ωB97M(2)//PBE0-D3(BJ) run on the gas-phase reaction Si(nPr)Cl3 → SiHCl3 + propene (remark: not checked against measurements) finished: ΔH(298 K) of reaction = 139.5 kJ mol⁻¹
B2GP-PLYP-D3(BJ)//ωB97X-D3(BJ) run on the gas-phase ion-pair formation e⁻ + MoFCl → MoF⁺ + Cl⁻ + e⁻ (remark: not checked against measurements) finished: thermodynamic threshold (T = 0 K) = 8.50 eV